Simulation summary

Calculations on CaAuH in Cmcm, orthorhombic with HSE06 hybrid DFT yield a calculated band gap of 0.00 eV.
Calculations on RbTaNb2O8 in Cmmm, orthorhombic with HSE06 hybrid DFT yield a calculated band gap of 2.95 eV.
With DD-r2SCANH with spin-orbit coupling, we obtain for LiAgZnSiO4 in Pc, monoclinic a calculated band gap of 4.51 eV.
Calculations on Pt4Ag6F in P2/m, monoclinic with DFT (PBEsol) yield a calculated band gap of 0.00 eV.